First-principles data

Q: What does ωB97X-D3(BJ) give for gaseous CuCp(N2)⁺ (doublet, cation of: (cyclopentadienyl)(dinitrogen)copper) (remark: a structure keeps a stray imaginary mode)?
A: The Hirshfeld charge on the Cu atom is 0.54 e, the Hirshfeld charge on the cyclopentadienyl ligand is 0.32 e, the Hirshfeld charge on the dinitrogen ligand is 0.15 e, the Hirshfeld spin population on the Cu atom is 0.19, the Hirshfeld spin population on the cyclopentadienyl ligand is 0.80 and the Hirshfeld spin population on the dinitrogen ligand is 0.01.

Task: estimate the ωB97X-D3(BJ) result for gaseous Cu(OMe)2⁺ (triplet, cation of: dimethoxocopper) (remark: a ground state's spin is unsure).
Answer: Hirshfeld charge on the Cu atom 0.61 e, Hirshfeld charge on each methoxo ligand 0.20 e, Hirshfeld spin population on the Cu atom 0.26 and Hirshfeld spin population on each methoxo ligand 0.87

Q: What does ωB97X-D3(BJ) give for gaseous Cu(OEt)⁺ (doublet, cation of: ethoxocopper)?
A: The Hirshfeld charge on the Cu atom is 0.74 e, the Hirshfeld charge on the ethoxo ligand is 0.26 e, the Hirshfeld spin population on the Cu atom is 0.08 and the Hirshfeld spin population on the ethoxo ligand is 0.92.

Q: What does ωB97X-D3(BJ) give for gaseous Cu(allyl)2⁻ (singlet, rearranged, anion of: bis(allyl)copper)?
A: The Hirshfeld charge on the Cu atom is 0.22 e.